{"formula": "Al3CoTa2", "sg": "P6_3/mmc", "case": "neutral V_Al defect, supercell of 36 atoms", "xc": "optPBE-vdW", "density of states within about 0.4 eV of the Fermi level [states/eV per atom]": 0.785}
{"formula": "B6NiTa8", "sg": "Amm2", "case": "mid pair", "xc": "HSE06", "density of states within about 0.4 eV of the Fermi level [states/eV per atom]": 0.387}
{"formula": "GaIn2P3", "sg": "Pmm2", "case": "neutral In_P defect (site 1 of 4), supercell of 24 atoms", "xc": "WC", "remark": "doubtful: the moment doesn't fit the electron count, so bands are partly filled on this k-mesh", "computed gap between filled and empty levels [eV]": 0.000}
{"formula": "LiNa3O5W (010)", "sg": "P-1", "case": "thickness t = 11.4 Å", "xc": "r2SCAN", "ionization potential [eV]": 4.60}
{"formula": "BrCoTe", "sg": "C2/m", "case": "two-dimensional structure, 1L", "xc": "r2SCAN+rVV10", "ionization potential [eV]": 5.63}
{"formula": "MgPdY", "sg": "P-62m", "case": "Cd_Mg defect, substitution level 1/9", "xc": "HSEsol", "density of states within about 0.4 eV of the Fermi level [states/eV per atom]": 0.612}
{"formula": "SnGe5Si2", "sg": "P3m1", "xc": "HSE03", "density of states within about 0.4 eV of the Fermi level [states/eV per atom]": 0.061}
{"formula": "CoCu2Ru", "sg": "P4/mmm", "xc": "PBEsol", "remark": "without LO-TO splitting", "highest zone-center phonon frequency [cm⁻¹]": 268}
{"formula": "LaSb6Y5 (010)", "sg": "C2/m", "case": "thickness t = 6.5 Å", "xc": "PET-MAD-S 1.6 (machine-learned potential)", "surface energy [J/m²]": 1.22}
{"formula": "Al3NiPt", "sg": "P3m1", "case": "Co_Pt defect, substitution level 1/6", "xc": "r2SCAN", "substitution energy [eV]": 1.71}
{"formula": "SrNbIr2Al", "sg": "I-4m2", "case": "neutral Nb interstitial, 25-atom cell, from the pure elements", "xc": "PET-OMat-S (machine-learned potential)", "formation energy [eV]": 2.21}
{"formula": "BiKSTe", "sg": "R3m", "xc": "PBEsol", "shear modulus (Hill average) [GPa]": 18.73, "Young's modulus (Hill average) [GPa]": 47.31, "elastic constant C11 [GPa]": 64.03, "elastic constant C12 [GPa]": 19.42, "elastic constant C13 [GPa]": 21.00}
{"formula": "Po3TeY4", "sg": "Pm-3m", "xc": "HSE06", "volume [Å³ per atom]": 30.8}
{"formula": "Al2NiRh", "sg": "P4/mmm", "case": "neutral Al_Ni defect (next to 8 Al, 1 Ni and 5 Rh), supercell of 24 atoms", "xc": "r2SCAN", "mean outward shift of the defect site's first shell of neighbours [Å]": 0.051, "largest shift of a host atom [Å]": 0.111}
{"formula": "GeTaW", "sg": "P-62m", "xc": "AM05", "remark": "doubtful: it includes the strain energy of another functional's geometry", "formation energy [eV per atom]": -0.19}
{"formula": "CuPt4 (110)", "sg": "I4/m", "case": "thickness t = 4.3 Å", "xc": "MEAM (force field)", "surface energy [J/m²]": 2.38}